Simulation summary

Fe2Pd8Au, (001) film, about 12 Å thick (on the ordered crystal's own axes), with Pt for the outermost Pd / WC / work function 4.79 eV
YPd2Si2 (space group I4/mmm), (100) surface, 8.2 Å film / r²SCAN / work function 4.33 eV
tetragonal Fe5AlSi4 (space group P4/mmm), (101) slab, 10.8 Å film / DFT-LDA / work function 4.38 eV
orthorhombic Ti5Si (space group Cmmm), (100) slab, 3.9 Å film / r²SCAN / work function 3.73 eV
Y2NiSi2, (001) film, about 9 Å thick (on the ordered crystal's own axes), with Lu for the outermost Y / r²SCAN / work function 3.39 eV
ScCuB (space group Cmcm), (100) surface, 3.4 Å film / HSE / work function 3.30 eV
monoclinic NbMoS3Se (space group Pm), sheet, 1 layer / r2SCAN+D3(BJ) (remark: doubtful) / work function 5.97 eV
V4NiGa (space group Cmmm), (100) surface, 9.8 Å film / r2SCAN+rVV10 / work function 4.65 eV
YAg2In, (110) film, about 10 Å thick, with Au for the outermost Ag / r²SCAN / work function 3.82 eV
tetragonal Zr4Al (space group I4/m), (110) slab, 9.9 Å film / DFT-LDA / work function 2.88 eV
tetragonal Ge2C (space group I41/amd), (110) slab, 3.7 Å film / r²SCAN / work function 4.89 eV
Ti2PS2 (space group R-3m), sheet, 3 layers / HISS (remark: doubtful) / work function 5.71 eV